Mn3SiGe (R-3m) by SCAN+rVV10 (remark: doubtful: it includes the strain energy of another functional's geometry) => formation energy referenced to the R-3m phases of Mn3Ge2 and Mn3Si2 -6.871 meV per atom